compound; case; functional; average W–W bond distance to the substrate before the kick [angstrom]; QTAIM charge of the kicked W atom prior to the kick [e]; mean partial charge from Bader analysis on the tungsten attached to it before momentum transfer [e]
clean (211) surface of tungsten; recoil ejection of W from the surface, kick along the outward normal to the W atom, which has 8 W-W bonds to the surface and is outermost, 0.98 nm² cell at 0 K; DFT (r2SCAN); 2.81; -0.16; 0.02